First-principles data

* lutetium(III) phosphate(001) surface [I4₁/a, No. 88], film 5.5 angstroms in thickness: PBEsol CBM depth below vacuum 2.52 eV
* Mg₂Zn₃SSe₄(112̄0) surface [R3m, No. 160], film 4.0 angstroms in thickness: r²SCAN CBM depth below vacuum 3.23 eV
* Ga5PAs2Sb2 [Cm], (010) surface, 8.2 Å film: r²SCAN CBM depth below vacuum 3.91 eV
* BaSn₂O₃(110) surface [C2/c, No. 15], film 15.0 angstroms in thickness: HSE06 CBM depth below vacuum 3.00 eV